PBEsol run on SrIr2Si2 (I4/mmm), (100) surface, 16.4 Å film finished: surface energy = 1.84 J m-2
LDA run on ZrNb4Mn5 (P4/mmm), (110)-oriented surface, 4.3 Å film (remark: doubtful: it includes the strain energy of another functional's geometry) finished: surface energy = 2.81 J m-2
r2SCAN run on trigonal K2SiH6, (11-20)-oriented surface, 10.6 Å film finished: surface energy = 0.45 J m-2
PET-OMat-S (machine-learned potential) run on CrPt5 (Cmmm), (010)-oriented surface, 17.5 Å film finished: surface energy = 1.74 J m-2
PBEsol run on TaIrZn2 (I-4m2), (100)-oriented surface, 10.4 Å film finished: surface energy = 2.17 J m-2
PET-OMat-S (machine-learned potential) run on ScAuAg (I4mm), (110)-oriented surface, 7.4 Å film finished: surface energy = 1.02 J m-2
LDA run on SrAuP (Cmc21), (010)-oriented surface, 11.5 Å film (remark: doubtful: it includes the strain energy of another functional's geometry) finished: surface energy = 0.96 J m-2
MACE-MPA-0 (machine-learned potential) run on In2CoNiSb2 (R3m), (11-20)-oriented surface, 8.7 Å film finished: surface energy = 0.61 J m-2
vdW-DF3-opt2 run on LaIrGeN (P4/nmm), (100)-oriented surface, 12.1 Å film (remark: doubtful: it includes the strain energy of another functional's geometry) finished: surface energy = 1.44 J m-2
PET-OMat-S (machine-learned potential) run on Zr3Rh2NiGa3 (P-62m), (10-10) surface, 18.5 Å film finished: surface energy = 1.73 J m-2
MACE-MPA-0 (machine-learned potential) run on PrAlH6 (R-3m), (11-20)-oriented surface, 6.3 Å film finished: surface energy = 0.37 J m-2
r2SCAN run on Hf2MnIr (P4/mmm), (110)-oriented surface, 6.7 Å film finished: surface energy = 1.93 J m-2
MACE-MPA-0 (machine-learned potential) run on UTcC2 (Pnma), (001)-oriented surface, 16.4 Å film finished: surface energy = 2.21 J m-2
HISS run on SrPd2Au4 (I4/mmm), (100)-oriented surface, 3.5 Å film (remark: doubtful: it includes the strain energy of another functional's geometry) finished: surface energy = 1.15 J m-2
HSE06 run on LaCu2GaSn (P4/nmm), (100)-oriented surface, 4.4 Å film (remark: doubtful: it includes the strain energy of another functional's geometry) finished: surface energy = 1.17 J m-2
WC run on Lu2MoO6 (I-42m), (101)-oriented surface, 15.4 Å film (remark: doubtful: it includes the strain energy of another functional's geometry) finished: surface energy = 0.92 J m-2
r2SCAN run on Sr3IrN3 (P63/m), (0001)-oriented surface, 5.2 Å film finished: surface energy = 0.70 J m-2
r2SCAN run on Ti3Ni (Cmcm), (001)-oriented surface, 6.1 Å film finished: surface energy = 2.19 J m-2
PET-OMat-S (machine-learned potential) run on MgCuZn2Se4 (I-42m), (100)-oriented surface, 5.6 Å film finished: surface energy = 0.76 J m-2
PET-OMAD-S (machine-learned potential) run on PtSbAs (P21/c), (001)-oriented surface, 9.4 Å film finished: surface energy = 0.81 J m-2
PET-MAD-S 1.6 (machine-learned potential) run on Zr2Si (I4/mmm), (100)-oriented surface, 3.9 Å film finished: surface energy = 1.85 J m-2
r2SCAN run on FeSi (Pm-3m), (110) surface, 17.4 Å film finished: surface energy = 1.85 J m-2
BLYP run on CaRhN (P4/mmm), (110)-oriented surface, 7.5 Å film (remark: doubtful: it includes the strain energy of another functional's geometry) finished: surface energy = 0.60 J m-2
PET-OMAD-S (machine-learned potential) run on BaMgH4 (Cmcm), (110)-oriented surface, 11.8 Å film finished: surface energy = 0.57 J m-2